ordered CsSn₀.₅Ge₀.₅S₂ (space group P2₁/c) / r2SCAN+rVV10 / formation energy from the elements: -0.94 eV/atom
Tl2Si2O7 (space group C2/m) / HSE06 / net magnetization: 0.00 μ_B/atom